Simulation summary

quaternary Heusler RuFeCoSi
functional: PBEsol
remark: doubtful
mean density of states in a window of roughly ±0.2 eV centred on E_F: 0.516 states/eV per atom
spin polarization P close to the Fermi level: -37.02 %

CsGaOTe in Pmm2
functional: PBEsol
mean density of states in a window of roughly ±0.2 eV centred on E_F: 0.188 states/eV per atom
mean carrier speed at the Fermi energy: 9.098 10⁵ m/s

NbW2CN2 in P-6m2, (0001) in-plane biaxial strain of -0.8%
functional: PBEsol
mean density of states in a window of roughly ±0.2 eV centred on E_F: 0.290 states/eV per atom
total energy per atom referenced to zero strain: 3.526 meV per atom
average in-plane normal stress (+ tensile, − compressive): -6.695 GPa

B2 MgY in Pm-3m
functional: PBE
mean density of states in a window of roughly ±0.2 eV centred on E_F: 1.252 states/eV per atom
mean carrier speed at the Fermi energy: 2.993 10⁵ m/s

TaW4CN4 in P-6m2, (0001) in-plane biaxial strain of +1%
functional: r2SCAN
remark: doubtful: the k-mesh, or the interpolation on it, may be too coarse
mean density of states in a window of roughly ±0.2 eV centred on E_F: 0.380 states/eV per atom

NbWS2Se2 in P3m1, (0001) in-plane biaxial strain of -2.4%
functional: PBE+D3(BJ)
mean density of states in a window of roughly ±0.2 eV centred on E_F: 0.458 states/eV per atom
total energy per atom referenced to zero strain: 17.71 meV per atom
average in-plane normal stress (+ tensile, − compressive): -6.239 GPa

SrHg2Si2 in Imm2, +2.4% biaxial strain in the (001) plane
functional: PBEsol
mean density of states in a window of roughly ±0.2 eV centred on E_F: 0.343 states/eV per atom

Sc3RuC4 in Immm
functional: PBE
mean density of states in a window of roughly ±0.2 eV centred on E_F: 0.363 states/eV per atom

AlZrN2 in P-3m1
functional: LDA
mean density of states in a window of roughly ±0.2 eV centred on E_F: 0.240 states/eV per atom
mean carrier speed at the Fermi energy: 7.071 10⁵ m/s

Hf2CN in R-3m
functional: PBEsol
mean density of states in a window of roughly ±0.2 eV centred on E_F: 0.231 states/eV per atom

FeCo2NiB2 in Cm, -2% biaxial strain in the (010) plane
functional: PBEsol
mean density of states in a window of roughly ±0.2 eV centred on E_F: 0.972 states/eV per atom
spin polarization P close to the Fermi level: -43.62 %
largest atomic spin magnetic moment: 1.755 μ_B
total energy per atom referenced to zero strain: 9.273 meV per atom
average in-plane normal stress (+ tensile, − compressive): -9.231 GPa

MoFeSn in P6_3/mmc
functional: PBE
mean density of states in a window of roughly ±0.2 eV centred on E_F: 0.788 states/eV per atom
largest atomic spin magnetic moment: 2.108 μ_B

ordered In1.5Ga0.5NAs in P3m1
functional: PBE+D3(BJ)
mean density of states in a window of roughly ±0.2 eV centred on E_F: 0.108 states/eV per atom

bcc niobium, (001) in-plane biaxial strain of +1%
functional: optB88-vdW
mean density of states in a window of roughly ±0.2 eV centred on E_F: 1.582 states/eV per atom
mean carrier speed at the Fermi energy: 5.395 10⁵ m/s
total energy per atom referenced to zero strain: 2.053 meV per atom
average in-plane normal stress (+ tensile, − compressive): 1.998 GPa

PtCu2Al3 in P4/mmm
functional: r2SCAN
mean density of states in a window of roughly ±0.2 eV centred on E_F: 0.251 states/eV per atom

NbP in P-6m2, +1.5% biaxial strain in the (0001) plane
functional: WC
mean density of states in a window of roughly ±0.2 eV centred on E_F: 0.298 states/eV per atom
mean carrier speed at the Fermi energy: 3.216 10⁵ m/s

WTaSe3Te in P3m1, -2.4% uniaxial deformation along [11-20]
functional: PBE+D3(BJ)
mean density of states in a window of roughly ±0.2 eV centred on E_F: 0.687 states/eV per atom
total energy per atom referenced to zero strain: 3.955 meV per atom
stress along the uniaxial loading direction (positive for tension): -1.663 GPa

PbSi3C3Sn in Cm
functional: PBEsol
mean density of states in a window of roughly ±0.2 eV centred on E_F: 0.242 states/eV per atom

Ag2NiSn in P4/nmm
functional: LDA
mean density of states in a window of roughly ±0.2 eV centred on E_F: 0.444 states/eV per atom

PbGe2Si5 in R3m
functional: LDA
mean density of states in a window of roughly ±0.2 eV centred on E_F: 0.086 states/eV per atom

B1 lanthanum monotelluride
functional: PBE
mean density of states in a window of roughly ±0.2 eV centred on E_F: 0.720 states/eV per atom
mean carrier speed at the Fermi energy: 6.225 10⁵ m/s

Fe7Pd in Cmmm
functional: LDA
mean density of states in a window of roughly ±0.2 eV centred on E_F: 0.942 states/eV per atom
spin polarization P close to the Fermi level: 4.78 %
largest atomic spin magnetic moment: 2.697 μ_B

Pt2Ru3 in I4/mmm
functional: PBE
mean density of states in a window of roughly ±0.2 eV centred on E_F: 1.151 states/eV per atom

Ru3Ge in Pm-3m, same cell size and shape as Fe3Ge
functional: PBEsol
mean density of states in a window of roughly ±0.2 eV centred on E_F: 1.372 states/eV per atom
mean carrier speed at the Fermi energy: 3.120 10⁵ m/s